At the DD-PBE0 on HSE06 geometries level, the Mg–vacancy complex (Mg_Si–Vac_O) in alpha-quartz O2Si (P3_221) (charge -1, spin 1/2, about C1 symmetry, nucleus: O with 1 Si at 1.56 Å and 1 Mg at 1.85 Å, 3.99 Å from the atom with the most spin) shows a ¹⁷O isotropic hyperfine coupling constant of -6.87 MHz, an axial component of the ¹⁷O hyperfine tensor, (A∥ − A_iso)/2 of -1.26 MHz, a C_Q(¹⁷O) of -2.86 MHz and a local spin population from Voronoi analysis of 0.010 electrons.